When palladium monosilicide (001) in Pmmn (film thickness 5.0 Å) is calculated with PET-OMAD-S (machine-learned potential), the specific surface energy is 1.15 J m-2. We ran PBEsol on rock-salt titanium(III) nitride (001) in Fm-3m (film thickness 10.6 Å) (remark: doubtful: it includes the strain energy of another functional's geometry) and found that its specific surface energy is 1.55 J m-2.